Computed values

compound; method; result
GaSb, doped with 10^19 cm⁻³ Zn, grown at 700 °C with anion share 1; r²SCAN; "log10 hole carrier concentration (cm-3) 19.00; acceptor energy level 0.0106 eV; dopant supersaturation -0.947 eV"
crystal of WSe2 grown at anion share 0.66 and a temperature of 1100 °C, with niobium doping of 10^20.6 per cm³; r²SCAN; "log10 hole carrier concentration (cm-3) 20.60; log₁₀(solubility/cm⁻³) 21.08; dopant supersaturation -0.328 eV"